SOGGA11 run on In2TeMoO8 [Cmmm, #65] finished: enthalpy of formation = -1.16 eV per atom
vdW-DF3-opt2 run on Cu2InAlSe4 [I-4, #82] finished: calculated electronic band gap = 0.18 eV
PET-OMat-S (machine-learned potential) run on Lu4N2S2Se [C2/m, #12] finished: bulk modulus B = 81 GPa
DFT (LDA) run on LiRb2N [P-4m2, #115] finished: enthalpy of formation = 0.42 eV per atom
DFT-PBEsol run on NbV2Zn3 [C2/m, #12] finished: bulk modulus B = 159 GPa
DFT-PBEsol run on Au6In [C2/m] finished: enthalpy of formation = -0.08 eV per atom
DFT (LDA) run on FeVF6 [Fm-3m, #225], on the lattice of FeNbF6 (remark: doubtful: the cells may be in different spin or electronic states, so their differences needn't come from the stated change) finished: net magnetization = 0.75 μB/atom
DFT-r2SCAN run on HfW [Fd-3m, #227] finished: enthalpy of formation = 0.16 eV per atom
DFT-PBEsol run on Mg3SnTe4 [I-42m, #121] finished: directionally averaged hole effective mass (harmonic mean) = 0.599 m₀
DFT-HSE06 run on YGaOSe2 [P4/nmm, #129], on the lattice of YInOSe2 finished: average nearest-neighbor distance ⟨dNN⟩ = 2.374 Å, average nearest-neighbor distance at the 6-coordinate Ga site = 2.704 Å
PET-OMat-S (machine-learned potential) run on K2CaZnSTe2 [Cm, #8] finished: V/N = 34.6 A^3/atom
mBEEF run on K4H2ClBr [P2/m], at 6 GPa finished: V/N = 23.2 A^3/atom